Calculated properties

DD-r2SCAN + one-dimensional multiphonon theory with HSE06 coupling predicts that the P-Mg pair (PC–MgSi) in 4H-SiC (on the quasi-cubic site of C and the quasi-cubic site of Si, net spin 1 μB at charge 0 and 0 μB at charge -1) (remark: from an extrapolated curve; such values missed their lab check badly, and real capture can be far faster) has a direct multiphonon-emission cross section for valence-band hole capture at room temperature, q = -1 of 3.5e-15 cm².
HISS + one-dimensional multiphonon theory with HSE06 coupling predicts that the Sc-F pair (ScGa–FN) in hexagonal GaN (overall spin moment 1 μB when the defect charge is +1, 0 μB when it is 0) (remark: one charge is never the lowest (negative U); it has rearranged away from the named sites; such values missed their lab check badly, and real capture can be far faster) has a direct multiphonon-emission cross section for valence-band hole capture at room temperature, q = 0 of 2.4e-23 cm².